Simulation summary

[r²SCAN] Ca2Pd6Si (R-3m), (0001) surface, 5.0 Å film: calculated bandgap energy = 0.00 eV
[HSE] GaAl5 (P-6m2), (11-20) surface, 8.5 Å film: calculated bandgap energy = 0.00 eV
[r²SCAN] Pd2InGa2 (Cm): calculated bandgap energy = 0.00 eV
[HSE] Ti4TaRu5 (P4/mmm), (101)-oriented surface, 12.0 Å thin film: calculated bandgap energy = 0.00 eV
[WC] AuAg4Al (Cmmm): calculated bandgap energy = 0.00 eV
[PBEsol+SOC] SrMn2SiGe (Cmcm): calculated bandgap energy = 0.00 eV
[optPBE-vdW] nickel(IV) oxide (P63mc), 2D slab, 1L nanosheet: calculated bandgap energy = 1.31 eV
[HSE] Ir7Rh3 (C2/m), (010)-oriented surface, 3.8 Å thin film: calculated bandgap energy = 0.00 eV
[r²SCAN] Hf2NiC (Cmcm), (001)-oriented surface, 8.4 Å thin film: calculated bandgap energy = 0.00 eV
[r²SCAN] CaCoGa4 (Pmma), (001)-oriented surface, 13.5 Å thin film: calculated bandgap energy = 0.00 eV
[HSE] Sn5STe4 (R-3m), (11-20)-oriented surface, 6.6 Å thin film: calculated bandgap energy = 0.47 eV
[HSE] NiAuSn4 (P4/mmm), (101)-oriented surface, 3.7 Å thin film: calculated bandgap energy = 0.00 eV
[GGA-PBEsol] Cd5SSeTe3 (R3m), (11-20)-oriented surface, 6.7 Å thin film: calculated bandgap energy = 1.48 eV
[HSE] TiPd (P4/mmm), (110)-oriented surface, 9.9 Å thin film: calculated bandgap energy = 0.00 eV
[HSE12s] VSn2, film, in (0001) orientation,, t ≈ 7 Å, outermost Sn atoms replaced with Ge: calculated bandgap energy = 0.00 eV
[HISS] Pb3Sn3S2Se4 (P-3m1), (10-10)-oriented surface, 7.3 Å thin film: calculated bandgap energy = 1.29 eV